DFT results

Crystal; Symmetry; Case; Functional; Remark; Result
B2 TiRu; Pm-3m; Gd substituting for Ti, 1 in 16; SOGGA; doubtful: it includes the strain energy of another functional's geometry; substitution energy E_sub 2.18 eV
TiHf₃Sr₄O₁₁; Pm, No. 6; -; r²SCAN; -; atomic volume 14.1 A^3/atom
AlIn₂P₃; Cmc2₁, No. 36; (010) surface, 10.5 Å film; HSE06; -; E_vac − E_VBM 5.52 eV
α-HoSF; -; -; HSE06; -; largest local magnetic moment (spin contribution) 3.945 μ_B
Cu₂ScSi; Cmcm, No. 63; -; r²SCAN+rVV10; -; D(E) averaged from about 0.4 eV below to about 0.4 eV above EF 0.410 states/eV per atom
VTa₂O₆; P-31m, No. 162; (11-20) surface, 10.3 Å film; TASK; -; largest local magnetic moment (spin contribution) 2.675 μ_B
SnIrMnTi; F-43m, No. 216; (110) surface, 8.7 Å film; r²SCAN+rVV10; doubtful; largest local magnetic moment (spin contribution) 4.241 μ_B
Mo₁₀Ta; C2/m, No. 12; neutral antisite Ta on the Mo sublattice (site 3 of 5), 33-atom cell, Ta-rich; MACE-MPA-0 (machine-learned potential); -; E_form -0.55 eV
In₂Rh₃Y₃; P6₃/mcm, No. 193; In-site Ag, 1 in 8; r²SCAN; -; D(E) averaged from about 0.4 eV below to about 0.4 eV above EF 0.612 states/eV per atom
Pt4PdZn5; P4/mmm; (110) surface, 4.0 Å film; HSE06; doubtful: it includes the strain energy of another functional's geometry; specific surface energy 1.62 J m⁻²
AlAg₆; R-3, No. 148; -; EAM (force field); -; atomic volume 16.9 A^3/atom
CoPt2Cu2; R-3m; -; PBEsol; -; "C13 139.2 GPa; C33 357.8 GPa; C44 75.84 GPa; largest local magnetic moment (spin contribution) 1.879 μ_B; VRH Poisson's ratio 0.313; speed of sound (longitudinal, polycrystalline) 4.862 km/s"
Ga5NP3As; R3m; (11-20) surface, 5.6 Å film; r²SCAN; -; specific surface energy 0.75 J m⁻²
CoZrGe; Pnma, No. 62; (010) surface, 5.8 Å film; r²SCAN; -; work function φ 4.23 eV
W₃NbSSe₇; Pm, No. 6; neutral missing W atom (site 1 of 3), 24-atom cell; optB88-vdW; doubtful: the cell, or its vacuum, may be too small for this result; D(E) averaged from about 0.4 eV below to about 0.4 eV above EF 0.202 states/eV per atom
In₂Au₅; C2/c, No. 15; (001) surface, 11.3 Å film; HISS; -; work function φ 4.43 eV
CoIr₂Sc₃; P-3m1, No. 164; (10-10) surface, 3.9 Å film; HSE06; doubtful; work function φ 2.46 eV
CuAgBaSb₂; -; film, in (100) orientation,, about 7 Å thick (on the ordered crystal's own axes); r²SCAN; -; work function φ 3.95 eV
GaSe; -; 2D sheet; HSE06; -; "calculated largest eigenvalue gap in the neighborhood of the Fermi level 2.924 eV; calculated highest occupied to lowest unoccupied eigenvalue gap 2.924 eV"
Ni₃Pt₂Co₂; C2/m, No. 12; (100) surface, 8.0 Å film; HSE12s; -; net magnetic moment μ 1.19 μB/atom
Fe₂Nd₂O₃Se₂; I4/mmm, No. 139; -; PBEsol+SOC; -; net magnetic moment μ 1.44 μB/atom
Ti₂WC₂Si; P6₃/mmc, No. 194; Si-site Sb, 1 in 8; r²SCAN+SOC; -; D(E) averaged from about 0.4 eV below to about 0.4 eV above EF 0.447 states/eV per atom
Pt4SSe2Te5; P3m1; neutral Se vacancy (site 2 of 2), 36-atom cell; r²SCAN+rVV10; -; D(E) averaged from about 0.4 eV below to about 0.4 eV above EF 0.371 states/eV per atom
Co₆NiTi; Fm-3m, No. 225; -; PBEsol; -; "VRH Poisson's ratio 0.315; speed of sound (longitudinal, polycrystalline) 6.246 km/s; polycrystalline shear wave velocity 3.245 km/s; Debye characteristic temperature from elastic data 488.9 K"